First-principles data

compound  space group  method  result
Zr4CuGe(332) surface  P4/mcc, No. 124  r²SCAN  surface energy 1.86 J/m2
β-LiAsSe2(310) surface  -  r²SCAN  surface energy 0.20 J/m2
RaGe2O5  Cmce  HSE  volume 12.8 Å³/atom
Y2TlTe  Cmcm  r2SCAN+rVV10  net magnetic moment 0.00 μB/atom